| Crystal | Case | Method | Remark | Electric quadrupole coupling constant C_Q of the O-17 nucleus [MHz] |
|---|---|---|---|---|
| a-InGaZnO4 model prepared by cooling at 3 K/ps | O atom (bonded to 2 In, 1 Ga and 1 Zn at 1.92 to 2.27 Å), defect-free, melt-quenched sample 8 | r2SCAN with semicore states | such values missed their lab check; a learned potential made the glass | 1.42 |